Simulation summary

| crystal | system | theory | remark | mean Br-Ge ICOHP for added bromine bonded to 1 Ge [eV] | mean ICOBI per Br–Ge bond, added Br with 1 Ge neighbors |
|---|---|---|---|---|---|
| partially Br-substituted Ge(111):H (one H per top Ge atom, 7.2 H nm⁻² exchanged for Br) | in-plane supercell area: 1.25 nm2 | r²SCAN+rVV10 | from a provisional projection | -5.86 | 0.94 |